First-principles data

Calculations on interstitial Cu near the interface of amorphous Al2O3 on amorphous InGa3Zn2O8 (1.0 Å into the amorphous InGa3Zn2O8 from interface 2, bonded to 4 O at charge +3, bonded to 2 O at charge +1) with hybrid DFT (HSE06) (remark: one site in one model; the glass itself may hold the carrier; includes a wider rearrangement of the stack; the defect moves or rebonds away from this site; not converged with the cell's size; includes rebonding) yield a vertical defect level above the valence band edge of amorphous InGa3Zn2O8, charge state +3 to +2 of 1.70 eV, a reorganization energy in the final charge state, q = +3 → +2 of 1.30 eV and a ΔQ (+3/+2) of 10.8 amu^½ Å.